DFT results

cobalt thiocyanate (No. 12) was studied in r²SCAN+U, where its D$_{calc}$ equals 2.39 g/cm3. Experiment gives it a density of 1.955 g/cm³.